Computed values

## Ca3Cu4Si2 (C2/m)
PBEsol results
formation enthalpy: -0.29 eV atom⁻¹

## AuCu2InSn4 (P-3m1, #164)
BEEF-vdW results
remark: doubtful: it includes the strain energy of another functional's geometry
formation enthalpy: 0.02 eV atom⁻¹

## Li3CeBiAs (C2/m, #12)
r2SCAN results
remark: doubtful: it includes the strain energy of another functional's geometry
formation enthalpy: -0.90 eV atom⁻¹

## Pd2Ag7 (P-31m)
GAM results
remark: doubtful: it includes the strain energy of another functional's geometry
formation enthalpy: 0.00 eV atom⁻¹